[HSE06 on r2SCAN geometries] amorphous InGaZnO4 with a low mass density of 5.24 g cm⁻³, In atom (neighbours O at 2.09, 2.12, 2.13, 2.16 and 2.26 Å; nearest metal In at 3.16 Å; 4.21 Å from the defect) at an O vacancy (charge +1; the missing O was bonded to 2 Ga and 1 Zn; nearest metals Ga at 1.8 Å, Ga at 1.8 Å, Zn at 2.2 Å, Ga at 3.2 Å and In at 3.4 Å) (remark: a learned potential made the glass; this form is never the stable one in HSE06): s-like net spin within the atom's PAW radius = 0.004 electrons, p spin population ρp inside the atom's PAW sphere = 0.003 electrons, d-orbital spin population in the atom's PAW sphere = 0.001 electrons